Simulation summary

Within HSE06 on r2SCAN geometries, the triple Shockley stacking fault (3SSF) (9,3) on (0001) in SiC (P6$_{3}$mc) (6H polytype, Zhdanov numbers counted towards the Si face) is found to have an electron potential-energy step across the fault, towards the cation face of -0.243 eV.